crystal; space group; case; functional; remark; result
interstitial hydrogen in amorphous indium zinc oxide (In:Zn = 2:1); -; EF at the CBM, referenced to ½H2; HISS; "a learned potential made the glass; not checked against measurements"; standard deviation of the defect formation energy across sites (q = +1) 0.27 eV
RuO4* → RuO3* + O* on Ru(0001) already carrying 7.9 × 10¹⁴ CO/cm²; -; surface cell area 1.02 nm²; harmonic transition-state theory on rev-vdW-DF2; this method missed its lab check on clean surfaces' barriers; "log10 kb (s⁻¹ per site, unit coverages) at 300 °C 3.9; log10 of the reactive sticking probability at 300 °C, assuming no blocking by the layer 0.0"
bare TiN(100); -; "reaction InMe3 → C3H8In* + H* (by C-H scission, with the H going to the surface's N; InMe3 = trimethylindium), 1.16 nm² cell"; r²SCAN+rVV10; not checked against measurements; ΔE, separated reactants → adsorbed products -0.22 eV
gaseous SbCl3(NH3)⁻; -; doublet, in loosely held pieces, anion of: amminetrichloroantimony; ωB97X-D3(BJ); -; "closest Sb-Cl distance 2.369 angstrom; Sb–N separation 3.885 angstrom"
zincblende gallium monophosphide; -; F_P, q = +2, F relaxed off-site, no electron–phonon scattering, defect density 1e20 cm⁻³; HSE06 (partly with r²SCAN force constants) + T-matrix and Boltzmann transport; "the same calculation in r2SCAN missed its lab check on dopants that give free carriers; the defect's scattering is probably a little low"; "mode-averaged phonon-defect scattering rate at ν = 0.5 THz 0.064 ns⁻¹; mode-averaged phonon-defect scattering rate at ν = 1 THz 1.3 ns⁻¹; mode-averaged phonon-defect scattering rate at ν = 1.5 THz 9.8 ns⁻¹; mode-averaged phonon-defect scattering rate at ν = 2 THz 56 ns⁻¹; mode-averaged phonon-defect scattering rate at ν = 3 THz 78 ns⁻¹"
low-density a-InGaZnO4 model with ρ = 4.75 g·cm⁻³; -; O atom (neighbours Zn at 1.90 Å (which has 4 O), Zn at 1.93 Å (4 O), In at 2.08 Å (4 O)), non-defective cell, melt-quench realization 3, spectrum broadened by 1 eV, photon energies calibrated using the experimental ZnO peak; r²SCAN with half a core hole; "not checked against measurements; a learned potential made the glass"; "O K-edge absorption intensity at the top of peak 1 of 2 (as a cross section) 1.10 Mb; O K-edge XAS intensity at the top of peak 2 of 2 (as a cross section) 0.49 Mb"
the gas-phase dissociation WSF2⁺ → WF2⁺ + S; -; -; ωB97M-V//ωB97X-D3(BJ); not checked against measurements; ΔE of dissociation at 0 K 5.02 eV
gaseous Ti(NMe2)3; -; name: tris(dimethylamido)titanium; r²SCAN-D4//ωB97X-D3(BJ); not checked against measurements; "vertical ionization energy 5.59 eV; AIE 5.40 eV"
TiO2 (anatase, 8 f.u.) with Ga on 2 of the Ti sites and 2 Li in interstitial positions; -; lowest-energy config. found, stress = 0, SG P-1, ideal anatase axes, a ≤ b, single domain, const. strain, T = 0 K; DFT-LDA; the same calculation in r2SCAN+rVV10 missed its lab check; "effective dielectric constant along the a axis over a ±1 MV/cm field range 60.8; field-induced polarization along a at 1 MV/cm 5.29 μC/cm²; energy-storage density W at E = 1 MV/cm (E ∥ a) 2.58 J/cm³"
reaction Si3H8* + Br* → SiH3SiH2SiH2* + HBr* on Si-terminated ZrSi2(021) (axes c < a < b); -; -; optB88-vdW//rev-vdW-DF2; "the same calculation in rev-vdW-DF2 missed its lab check; a pose with a barely broken bond is lower"; Ea relative to separately adsorbed reactants 1.83 eV
monoclinic HfO2; P21/c; vacancy of Hf, net spin 0 μB at charge -2 and 1 μB at charge -3, in a metastable form at charge -2; HSE06 hybrid DFT; "one charge is never the lowest (negative U); from an extrapolated curve; such values missed their lab check"; Franck–Condon shift dFC in charge state -2, from the geometry of charge state -3 2.28 eV
fluorinated β-Ga2O3(010) with 11.6 F/nm²; -; reaction Ga* + 3 F* + Hacac(g) → Ga vacancy + GaF2(acac)(g) + HF(g) at a top Ga atom (originally bonded to 3 F and 2 O), 1.37 nm² surface cell; r²SCAN+rVV10; "this method missed its lab check on which materials etch; the surface is metastable, as it has a lower form"; overall ΔE per removed atom 3.88 eV
methylated a-SiO2 representing SiOCH, with surface densities of 2.8 nm⁻² for Si-CH3 and 1.4 nm⁻² for OH; -; "reaction Ru(tmm)(CO)3 → Ru(tmm)(CO)2* + CO (Ru(tmm)(CO)3 = tricarbonyl(trimethylenemethane)ruthenium) at a full inhibitor layer of butylphosphonic acid (bound by BuPO3H2 + OH* → PC4H10O3* + H2O; 0.7 per nm²), 1.45 nm² supercell"; optB88-vdW//r²SCAN+rVV10; "not checked against measurements; one patch of a glass that a learned potential made; the slab may have a lower form"; "ΔE‡ relative to the separated reactants 1.01 eV; activation barrier from the adsorbed state 1.79 eV; inhibitor-induced shift in transition-state energy (inhibited minus uninhibited surface, each at its best site) 0.06 eV; ΔE, separated reactants → adsorbed products 0.95 eV; reaction energy including product desorption, relative to the separated reactants 1.18 eV"
an O vacancy with 2 La in place of Hf and Zr beside it near the interface of orthorhombic Hf0.5Zr0.5O2(100) on amorphous SiO2; -; 0.3 Å into the orthorhombic Hf0.5Zr0.5O2 from interface 1; HSE06 hybrid DFT; one site in one model; net spin moment, q = -2 0.00 μ_B
zinc-blende boron arsenide; -; zinc-for-boron substitution, charge -1, atom: As with 3 B at 2.05 Å and 1 Zn at 2.27 Å, 2.3 Å from the defect; r2SCAN meta-GGA; -; "ground-state q_Bader(As) -0.28 e; Bader charge difference Δq of As (defective minus pristine crystal) -0.11 e"
gaseous WO2(NMe2); -; name: (dimethylamido)dioxotungsten; binary-encounter-Bethe (BEB) theory on Hartree-Fock orbitals with an ωB97M-V threshold; "not checked against measurements; Hartree-Fock's electronic state may differ from DFT's"; "total electron ionization cross section at 70 eV 13.4 Å²; total electron ionization cross section at 100 eV 13.5 Å²; total electron ionization cross section at 200 eV 11.2 Å²; total electron ionization cross section at 500 eV 6.86 Å²; total electron ionization cross section at 1000 eV 4.23 Å²"
NiAl(110) (clean surface); -; "surface Al atom (bonded to 6 Ni and 4 Al, and to S of the adsorbate; level with the adsorbate-free surface's top heavy atom; one of 2 alike) beside adsorbed atomic S, adsorption density 1.08 nm⁻²"; r²SCAN ΔSCF on r²SCAN+rVV10 geometries; its lab check passed, but had no case like this; "ΔBE(Al 2p3/2) vs. the substrate peak 0.35 eV; initial-state Al 2p3/2 chemical shift referenced to the substrate signal 0.52 eV; relaxation contribution to the Al 2p3/2 chemical shift with respect to the substrate peak -0.17 eV"
otherwise hydrogen-terminated Si(001) 2x1 surface; -; "reaction SiH2CH3* + H* → SiH2* + CH4(g) (elimination from an adsorbed fragment; the group's CH3 leaves with the other site's H) at the two atoms of one dimer (Ge-SiH2CH3 and Ge-H), 2.36 nm² surface cell"; transition-state theory on ωB97M-V//r²SCAN+rVV10 with a CCSD(T) cluster correction; not checked against measurements; "log10 k (k in s⁻¹) at 400 °C -7.7; log10 k (k in s⁻¹) at 600 °C -3.0; log10 k (k in s⁻¹) at 800 °C 0.0; log10 k (k in s⁻¹) at 1000 °C 2.0"
bare, unpassivated (-111) surface of the monoclinic polymorph of ZrO2; -; "C atom (in C9H24HfN3; bonded to 3 H and C; one of 3 alike) of the adsorbed product of the step Hf(NEtMe)4 → Hf(NEtMe)3* + NEtMe*, adsorption density 0.75 nm⁻²"; r²SCAN+rVV10; the product may have lower forms; "d_C-H 1.09 angstrom; C–C bond length 1.52 angstrom; vertical distance above the highest heavy atom of the adsorbate-free surface 3.5 angstrom"
Al0.67Sc0.33N (wurtzite), Ga content 16.7% of cation sites; -; (0001)-oriented film at +2% epitaxial strain, biaxial, one Al24Sc16Ga8N48 special quasirandom structure, uniform switching through the hexagonal layered (h-BN-type) phase; r²SCAN+rVV10; -; "volume per cation site at the transition state 21.54 Å^3; transition-state c/a ratio 1.341; calculated band gap (at the transition state) 1.92 eV"
gas-phase dissociative electron attachment e⁻ + Sb(vinyl)2 → Sb(vinyl)⁻ + C2H3; -; -; CCSD(T)//ωB97X-D3(BJ); not checked against measurements; thermochemical threshold at 0 K 1.48 eV
aqueous Si(OSiH3)2(OH)-OSiH3 + HF reaction (Si–O cleavage, SiO2 cluster model); -; with 3 extra explicit water molecules and 1 M etchant, via an associative route; PBE0-D3(BJ)/SMD//B3LYP-D4; "this method missed its lab check; in ωB97M-V/SMD it lies below a neighboring minimum, so is no barrier from that side"; "ΔG(separated reactants → TS2) at 25 °C (H transfer) 46.8 kJ mol⁻¹; relative Gibbs energy of TS3 (Si-O scission, 25 °C, separated reactants = 0) 49.7 kJ mol⁻¹"
oxidative attack of H2O2 on the Si–Si bond of Si(OH)3–SiH3 (a cluster representing silicon) in water; -; microsolvated by 2 additional H2O, c(etchant) = 1 mol/L, oxidation in multiple steps; PBE0-D3(BJ)/SMD//B3LYP-D4; this method missed its lab check; "Gibbs energy change ΔG for forming the prereaction complex from the separated reactants at 25 °C 13.1 kJ mol⁻¹; relative Gibbs energy of intermediate 1 (adduct, 25 °C, separated reactants = 0) 75.4 kJ mol⁻¹; Gibbs free energy change from the separated reactants to the second intermediate, an adduct, at 25 °C 56.6 kJ mol⁻¹; Gibbs energy of the third transition state relative to the separated reactants (Si-O forms, Si-Si breaks, O-O breaks and H transfer, 25 °C) 78.2 kJ/mol; Gibbs free energy change from the separated reactants to the product complex at 25 °C -516.7 kJ mol⁻¹"
O–K pair (neutral atoms, isolated); -; most stable electronic state found within the spin-unrestricted approach; scalar-relativistic r²SCAN; -; "expectation value of S² at a separation of 0.8 Å 0.75; expectation value of S² at a separation of 0.9 Å 0.75; expectation value of S² at a separation of 1 Å 0.75; expectation value of S² at a separation of 1.1 Å 0.75; expectation value of S² at a separation of 1.2 Å 0.75; expectation value of S² at a separation of 1.3 Å 0.75"
ScNi2; Fd-3m; r2SCAN structure; HSE06 hybrid DFT; -; "Sharvin conductance per unit area through the (001) plane 0.501 ×10¹⁵ S/m²; Sharvin conductance per unit area through the (110) plane 0.513 ×10¹⁵ S/m²; Sharvin conductance per unit area through the (111) plane 0.522 ×10¹⁵ S/m²"
gas-phase reaction Al(CH2CHCH2)I2 → Al(CH2CHCH)I + HI; -; -; optB88-vdW//PBE0-D3(BJ); "the same calculation in ωB97M-V missed its lab check on main-group barriers; the saddle lies below the separated products"; enthalpy of activation at 298 K for a single step 200.7 kJ mol⁻¹
Ti(NMe2)4 adsorbed on bare anatase TiO2(101); -; 0.52 intact molecules per nm²; rev-vdW-DF2//r²SCAN+rVV10; "not checked against measurements; partly dissociated, with a bond stretched by over 18%; at best metastable, as a reacted form is lower in r2SCAN+rVV10"; adsorption energy (negative if bound) -1.58 eV
amorphous In-Ga-Zn oxide (In:Ga:Zn = 1:1:4); -; "Ga atom (neighbours O at 1.80, 1.80, 1.82 and 1.92 Å; nearest metal Zn at 2.91 Å; 2.46 Å from the defect) at interstitial H (charge +1; as a hydroxyl; nearest metals Ga at 2.5 Å, Zn at 2.5 Å, Zn at 2.5 Å, Zn at 2.6 Å and Zn at 2.9 Å)"; r²SCAN ΔSCF; "not checked against measurements; a learned potential made the glass; without the cell's charged background, about 0.2 eV higher per unit of positive charge"; Ga 2p core-level shift (CLS) from the mean Ga binding energy in the pristine film 0.11 eV
Si–H bond-breaking reaction of silicon with HF in aqueous media (cluster model: SiH(SiH3)2–H); -; with 3 extra explicit water molecules and 1 M etchant, via an associative route; PBE0-D3(BJ)/SMD//B3LYP-D4; this method missed its lab check; "activation free energy at 25 °C (largest rise from the reactants or any earlier minimum) 84.2 kJ mol⁻¹; log10 of the reaction rate per bond in 1/s from the Eyring equation at 25 °C with 1 M etchant -2.0"
O penetration into CoSi(100) (Co/Si termination); -; 1.3 O atoms per nm², from the lowest-energy adsorption site to the lowest-energy subsurface site at depth ≤ 2.15 Å; RPBE on rescaled rev-vdW-DF2 geometries; not checked against measurements; overall electronic energy barrier (w/o ZPVE) 3.20 eV
a Ge dangling bond (backed by three Ge) near the interface of HfO2 on Ge(001); -; 0.7 Å into the Ge from interface 2, the lower (001) face of Ge against HfO2, total charge 0, reaction: Ge• + H2 → Ge-H + H; HISS; "one path at one site in one model; the released atom ends up bonded, not free; an end point may not be fully relaxed; may include a change elsewhere in the stack; not checked against measurements"; "energy change from the isolated neutral dangling bond and gaseous H2 to the final state 0.56 eV; ΔE(∞), reactants and products each at infinite separation 1.32 eV"
CoOBr⁺ (rearranged) + Br + 2e⁻ channel in the electron ionization of gas-phase CoOBr2; -; -; B2GP-PLYP-D3(BJ)//ωB97X-D3(BJ); not checked against measurements; thermochemical threshold at 0 K 10.94 eV